crystal, theory, remark, mass per unit volume [g/cm3], Young's modulus [GPa], mean number of nearest neighbours, mean bond length [angstrom], formation energy E_f [eV per atom]
glassy Te0.6Ge0.35Sb0.05, r2SCAN+rVV10, a learned potential made the glass, 5.546, 22.833, 2.802, 2.737, 0.047